First-principles data

Q: What does DFT (PBEsol) give for Cu4Ni (space group C2/m, No. 12) (with the lattice vectors of Cu4Al)?
A: The electrical resistivity at 300 K is 2.8 μΩ·cm.
In experiments on unstrained Cu0.8Ni0.2 (alloy, Fm-3m), the resistivity is 26 μΩ cm (295 K, as received).

Q: What does PET-OMat-S (machine-learned potential) give for Mo2AlRh (space group Cmmm)?
A: The E_f is -0.19 eV atom⁻¹.